{"formula": "orthorhombic InTe3", "sg": "Cmcm", "xc": "r2SCAN+rVV10, from the Fermi surface", "mean intraband plasma frequency [eV]": 5.81}
{"formula": "monoclinic Ge2AsS2", "sg": "C2/m", "xc": "r2SCAN, from the Fermi surface", "mean intraband plasma frequency [eV]": 2.81}